Simulation summary

Task: estimate the PBEsol+D3(BJ) result for Al4CO4 (Cmc21).
Answer: mean electronic relative permittivity 3.353 and long-wavelength refractive index (mean over directions) 1.831
As measured, Al4CO4 (orthorhombic) has a refractive index of 1.985 (at 589 nm, least principal value).

Task: estimate the GGA-PBEsol result for B4P2AsSb (Amm2) (remark: doubtful).
Answer: mean electronic relative permittivity 10.31 and long-wavelength refractive index (mean over directions) 3.211

Q: What does r²SCAN give for LiAgAl2S4 (I-42m)?
A: The mean electronic relative permittivity is 4.625, the long-wavelength refractive index (mean over directions) is 2.151 and the birefringence (extraordinary less ordinary index) is 0.033.

Task: estimate the r²SCAN+D3(BJ) result for Sr2ScO3H (I4mm) (at the lattice parameters of Sr2AlO3H).
Answer: mean electronic relative permittivity 3.918, long-wavelength refractive index (mean over directions) 1.979 and birefringence (extraordinary less ordinary index) -0.032

Q: What does r²SCAN give for La4SeS3Po2 (Cm)?
A: The mean electronic relative permittivity is 7.252 and the long-wavelength refractive index (mean over directions) is 2.693.

Q: What does GGA-PBEsol give for KRbGa2F6 (P1)?
A: The mean electronic relative permittivity is 2.231 and the long-wavelength refractive index (mean over directions) is 1.494.

Q: What does SG4 give for LaSc3O6 (R3)?
A: The mean electronic relative permittivity is 4.919, the long-wavelength refractive index (mean over directions) is 2.218 and the birefringence (extraordinary less ordinary index) is -0.082.

Task: estimate the GGA-PBEsol result for Ba2In2O5 (Ima2) (+2% biaxial strain in the (001) plane) (remark: doubtful).
Answer: mean electronic relative permittivity 4.729 and long-wavelength refractive index (mean over directions) 2.175

Task: estimate the r²SCAN result for Zn4HfSn3O12 (P-1).
Answer: mean electronic relative permittivity 4.464 and long-wavelength refractive index (mean over directions) 2.113

Q: What does HLE16 give for CaAl2SnO6 (R3)?
A: The mean electronic relative permittivity is 3.445, the long-wavelength refractive index (mean over directions) is 1.856 and the birefringence (extraordinary less ordinary index) is -0.072.

Q: What does r²SCAN give for In2AlGaSe4 (P1) (remark: doubtful: this method may have relaxed the cell to another structure than the given one)?
A: The mean electronic relative permittivity is 8.634.

Q: What does GGA-PBEsol give for Mg4ZnS2Se3 (Imm2)?
A: The mean electronic relative permittivity is 4.920 and the long-wavelength refractive index (mean over directions) is 2.218.